Computed values

LiYbAg2SbP [P-3m1], 2 + 2 superlattice
functional: r²SCAN
mean atomic volume: 19.8 Å³ per atom

TiMnV4Mo2 [Pmmm], 1 + 1 superlattice
functional: r²SCAN
ΔH_f: -0.02 eV per atom

cubic CaTiO3 [Pm-3m]
functional: r²SCAN
optical absorption threshold at 10 per micron: 3.187 eV
589 nm reflectivity: 18.47 %
index of refraction at 589 nm: 2.507
extinction coefficient at 589 nm: 0.000
index of refraction at 193 nm: 1.867
measured: CaTiO3 (perovskite, Pnma): refractive index = 2.38 (at 589 nm, mean index)

palladium silver antimonide (Pd3Ag2Sb) [Cmmm]
functional: vdW-DF2
density of states within about 0.4 eV of the Fermi energy: 0.396 states/eV per atom

Rb2Al2BiAsH2 [Pm], superlattice with 1/1 periodicity
functional: HSE
ΔH_f: -0.41 eV per atom

tin lead telluride (SnPbTe2) [P-6m2], superlattice with 4/4 periodicity
functional: r²SCAN
density of states within about 0.4 eV of the Fermi energy: 0.138 states/eV per atom

Mo2AsP [Pmm2], superlattice with 3/3 periodicity
functional: r²SCAN
mean atomic volume: 15.3 Å³ per atom

intermetallic MnPtNi2 [I-4m2]
functional: SevenNet-0 (machine-learned potential)
remark: not the ground state
ΔH_f: -0.19 eV per atom

niobium boride (NbB2) [R-3m]
functional: RPA@r2SCAN
ΔH_f: -0.67 eV per atom
measured: NbB2 (P6/mmm): formation enthalpy = -251.2 kJ/mol (298 K)

SiSSe [C2/m]
functional: r2SCAN+D3(BJ)
cell length a: 11.30 Å
lattice parameter b: 5.675 Å
c: 5.645 Å
mass per unit volume: 2.942 g/cm³
nearest-neighbor distance averaged over all atoms: 2.181 Å
conventional-cell β: 119.8 °
measured: SiSSe (phase not stated): density = 2.67 g/cm³ (orthorhombic, shock-synthesised, X-ray density)

Zn2SnGeAs4 [I-4], superlattice with 1/1 periodicity
functional: HSE12
remark: doubtful: a label or description may not fit the structure that was computed
calculated band gap: 1.14 eV

AuZn2 [Fm-3m]
functional: rSCAN
mean atomic volume: 18.1 Å³ per atom

La2C2N4BrCl [P-1], superlattice with 2/2 periodicity
functional: GGA-PBEsol
remark: doubtful
hole effective mass m_h* harmonically averaged over directions: 4.128 mₑ

CsRbMgCdSb2 [Pm], superlattice with 2/2 periodicity
functional: r²SCAN
ΔH_f: -0.63 eV per atom

sodium niobium oxide (NaNbO3) [Pm-3m]
functional: r²SCAN
ΔH_f: -2.77 eV per atom
measured: NaNbO3 (Pbcm): formation enthalpy = -1315.9 kJ/mol (298 K)

intermetallic MoCoNi3 [Cm]
functional: HSE
calculated band gap: 0.00 eV